{"formula": "tetragonal W4Ta", "sg": "#87", "case": "(100) slab, thickness t = 14.2 Å", "xc": "DFT (r2SCAN)", "mean distance to the nearest neighbour [Å]": 2.699, "distance between the film's outermost nuclei [Å]": 13.07, "shortest distance between two atoms [Å]": 2.593}